DFT results

At the DFT (LDA) level, S₂Sb₆Se₆Te in Cm, No. 8 (remark: doubtful: it includes the strain energy of another functional's geometry) shows an excess enthalpy over a mechanical mixture of R3m Sb₂Se₂Te and R3m Sb₂Se₂S of 14.73 meV per atom.